CaIr2Al9 in P6/mmm was studied in r²SCAN, where its intraband plasma frequency equals 3.55 eV, its square root of the mean-square Fermi velocity equals 7.96 ×10⁵ m/s, its resistivity–mean free path product (ρλ) equals 32.3 ×10⁻¹⁶ Ω m², its plasma frequency along the direction where it is lowest equals 3.33 eV, its highest plasma frequency ω_p in any direction equals 3.96 eV and its ρλ along the most favorable axis equals 28.0 ×10⁻¹⁶ Ω m².
Within r²SCAN, orthorhombic Y6Ru2Cu intermetallic in Immm is found to have an intraband plasma frequency of 1.63 eV, a square root of the mean-square Fermi velocity of 1.75 ×10⁵ m/s, a resistivity–mean free path product (ρλ) of 34.6 ×10⁻¹⁶ Ω m², a plasma frequency along the direction where it is lowest of 1.34 eV, a highest plasma frequency ω_p in any direction of 1.79 eV and a ρλ along the most favorable axis of 29.8 ×10⁻¹⁶ Ω m².
Within r²SCAN, Ba5Ga6 in Cmmm is found to have an intraband plasma frequency of 0.82 eV, a square root of the mean-square Fermi velocity of 1.57 ×10⁵ m/s, a resistivity–mean free path product (ρλ) of 126 ×10⁻¹⁶ Ω m², a plasma frequency along the direction where it is lowest of 0.41 eV, a highest plasma frequency ω_p in any direction of 0.98 eV and a ρλ along the most favorable axis of 93.2 ×10⁻¹⁶ Ω m².
hexagonal MgIrGa intermetallic in P-6m2 was studied in r²SCAN, where its intraband plasma frequency equals 6.47 eV, its square root of the mean-square Fermi velocity equals 9.42 ×10⁵ m/s, its resistivity–mean free path product (ρλ) equals 11.6 ×10⁻¹⁶ Ω m², its plasma frequency along the direction where it is lowest equals 3.81 eV, its highest plasma frequency ω_p in any direction equals 7.45 eV and its ρλ along the most favorable axis equals 9.13 ×10⁻¹⁶ Ω m².
BaMgAg3 in P63/mmc was studied in r²SCAN, where its intraband plasma frequency equals 4.63 eV, its square root of the mean-square Fermi velocity equals 6.80 ×10⁵ m/s, its resistivity–mean free path product (ρλ) equals 16.7 ×10⁻¹⁶ Ω m², its plasma frequency along the direction where it is lowest equals 4.36 eV, its highest plasma frequency ω_p in any direction equals 4.77 eV and its ρλ along the most favorable axis equals 15.4 ×10⁻¹⁶ Ω m².
Within r²SCAN, orthorhombic FeNi4Pt intermetallic in Cmmm is found to have an intraband plasma frequency of 5.88 eV, a square root of the mean-square Fermi velocity of 4.95 ×10⁵ m/s, a resistivity–mean free path product (ρλ) of 9.07 ×10⁻¹⁶ Ω m², a plasma frequency along the direction where it is lowest of 5.69 eV, a highest plasma frequency ω_p in any direction of 5.98 eV and a ρλ along the most favorable axis of 8.01 ×10⁻¹⁶ Ω m².
Within r2SCAN+rVV10, monoclinic rubidium manganese uranium selenide (Rb2MnU2Se6) in C2/m is found to have an intraband plasma frequency of 0.52 eV, a square root of the mean-square Fermi velocity of 1.21 ×10⁵ m/s, a resistivity–mean free path product (ρλ) of 235 ×10⁻¹⁶ Ω m², a plasma frequency along the direction where it is lowest of 0.03 eV, a highest plasma frequency ω_p in any direction of 0.83 eV and a ρλ along the most favorable axis of 94.4 ×10⁻¹⁶ Ω m².
monoclinic rubidium strontium plutonium iodide (RbSrPu2I8) in P2/m was studied in r2SCAN+U, where its intraband plasma frequency equals 0.33 eV, its square root of the mean-square Fermi velocity equals 0.65 ×10⁵ m/s, its resistivity–mean free path product (ρλ) equals 315 ×10⁻¹⁶ Ω m², its plasma frequency along the direction where it is lowest equals 0.02 eV, its highest plasma frequency ω_p in any direction equals 0.56 eV and its ρλ along the most favorable axis equals 107 ×10⁻¹⁶ Ω m².
orthorhombic scandium nickel silicide (Sc6Ni2Si) in Immm was studied in r²SCAN, where its intraband plasma frequency equals 1.47 eV, its square root of the mean-square Fermi velocity equals 1.61 ×10⁵ m/s, its resistivity–mean free path product (ρλ) equals 40.6 ×10⁻¹⁶ Ω m², its plasma frequency along the direction where it is lowest equals 1.38 eV, its highest plasma frequency ω_p in any direction equals 1.52 eV and its ρλ along the most favorable axis equals 38.6 ×10⁻¹⁶ Ω m².
Within r²SCAN, tetragonal KAu3In4 intermetallic in P4/mmm is found to have an intraband plasma frequency of 5.52 eV, a square root of the mean-square Fermi velocity of 8.55 ×10⁵ m/s, a resistivity–mean free path product (ρλ) of 14.7 ×10⁻¹⁶ Ω m², a plasma frequency along the direction where it is lowest of 4.24 eV, a highest plasma frequency ω_p in any direction of 6.06 eV and a ρλ along the most favorable axis of 12.4 ×10⁻¹⁶ Ω m².
Within r²SCAN, tetragonal strontium palladium phosphide (SrPd3P) in P4mm is found to have an intraband plasma frequency of 3.74 eV, a square root of the mean-square Fermi velocity of 5.31 ×10⁵ m/s, a resistivity–mean free path product (ρλ) of 19.7 ×10⁻¹⁶ Ω m², a plasma frequency along the direction where it is lowest of 3.73 eV, a highest plasma frequency ω_p in any direction of 3.76 eV and a ρλ along the most favorable axis of 19.4 ×10⁻¹⁶ Ω m².
Co6Si2B in P-62m was studied in r²SCAN, where its intraband plasma frequency equals 2.17 eV, its square root of the mean-square Fermi velocity equals 1.91 ×10⁵ m/s, its resistivity–mean free path product (ρλ) equals 21.6 ×10⁻¹⁶ Ω m², its plasma frequency along the direction where it is lowest equals 0.81 eV, its highest plasma frequency ω_p in any direction equals 3.58 eV and its ρλ along the most favorable axis equals 8.31 ×10⁻¹⁶ Ω m².
Within r²SCAN, orthorhombic Ba3Zn3Al intermetallic in Cmcm is found to have an intraband plasma frequency of 1.89 eV, a square root of the mean-square Fermi velocity of 2.85 ×10⁵ m/s, a resistivity–mean free path product (ρλ) of 41.4 ×10⁻¹⁶ Ω m², a plasma frequency along the direction where it is lowest of 1.19 eV, a highest plasma frequency ω_p in any direction of 2.62 eV and a ρλ along the most favorable axis of 22.4 ×10⁻¹⁶ Ω m².
V4MnRh5 in P4/mmm was studied in r²SCAN, where its intraband plasma frequency equals 4.49 eV, its square root of the mean-square Fermi velocity equals 3.61 ×10⁵ m/s, its resistivity–mean free path product (ρλ) equals 9.59 ×10⁻¹⁶ Ω m², its plasma frequency along the direction where it is lowest equals 3.67 eV, its highest plasma frequency ω_p in any direction equals 4.85 eV and its ρλ along the most favorable axis equals 8.47 ×10⁻¹⁶ Ω m².
Within r²SCAN, tetragonal Nb3Ru4Al intermetallic in P4/mmm is found to have an intraband plasma frequency of 4.13 eV, a square root of the mean-square Fermi velocity of 4.50 ×10⁵ m/s, a resistivity–mean free path product (ρλ) of 15.1 ×10⁻¹⁶ Ω m², a plasma frequency along the direction where it is lowest of 2.26 eV, a highest plasma frequency ω_p in any direction of 4.80 eV and a ρλ along the most favorable axis of 11.3 ×10⁻¹⁶ Ω m².
Within r²SCAN, orthorhombic NiZn2In intermetallic in Cmcm is found to have an intraband plasma frequency of 5.86 eV, a square root of the mean-square Fermi velocity of 8.42 ×10⁵ m/s, a resistivity–mean free path product (ρλ) of 12.5 ×10⁻¹⁶ Ω m², a plasma frequency along the direction where it is lowest of 4.63 eV, a highest plasma frequency ω_p in any direction of 6.86 eV and a ρλ along the most favorable axis of 9.76 ×10⁻¹⁶ Ω m².